## CdZn<sub>2</sub>BeSe<sub>4</sub> in P-42m, No. 111
r²SCAN results
theoretical band gap: 1.97 eV

## AuZrBeLi in F-43m, No. 216
r2SCANh results
theoretical band gap: 1.44 eV